Simulation summary

Q: What does DFT-r2SCAN give for Si substituted for Mo at the coincidence heterointerface between (110)-oriented tetragonal MoSi2 and (0001)-oriented β-Si3N4 (0.53 nm² per antisite atom, 3:1 surface unit cells, rotation angle 29.9°, misfit strains of 3.1% and 2.8% taken up by Si3N4) (remark: this method missed its lab check; an idealized interface, with no sites tried inside the Si3N4; the two sides sheared, so it depends on the coverage; the fracture surfaces are metastable; includes a transfer of charge that parted faces wouldn't have)?
A: The per-antisite change in the ideal work of separation (Rice–Wang), Si3N4 fracture surface, negative if embrittling is -0.12 eV and the change in the work of separation per unit area for an antisite atom on the Si3N4 fracture surface is -0.04 J/m2.

Q: What does RPBE give for Si substituting for Co at the coincidence interface of Si-terminated CoSi2(111) with Ta-terminated WC-type TaN(0001) (0.86 nm² per antisite atom, 7:12 surface unit cells, rotation angle 10.9°, misfit strains of -2.2% and -2.2% taken up by TaN) (remark: the same calculation in r2SCAN missed its lab check; an idealized interface, with no sites tried inside the TaN; the conductor would break within itself first)?
A: The per-antisite change in the ideal work of separation (Rice–Wang), TaN fracture surface, negative if embrittling is -0.40 eV.